Computed values

[GGA-PBEsol] strontium calcium iodide (Sr2CaI6), Se(I) (next to 2 Ca and 1 Sr) in a sheet, 1-in-18 replacement: ionization potential (IP) = 6.1 eV
[GGA-PBEsol] Cs5CuBi2 intermetallic (R-3m), (11-20) surface, 12.9 Å thick: ionization potential (IP) = 2.1 eV
[r2SCAN+D3(BJ)-ATM] BeZn4S5 (R3m), (11-20) surface, 7.4 Å film: ionization potential (IP) = 6.4 eV
[r²SCAN] ordered CdS0.2Te0.8 (Imm2), (1 0 0) surface, 4.5 Å thick: ionization potential (IP) = 5.8 eV